Computed values

formula; theory; remark; work of separation to the crystal's plain, relaxed faces [J/m²]
Σ7 (41-50) twin boundary in WC-type TaN; r2SCAN; "not checked against measurements; a lower structure may exist"; 4.24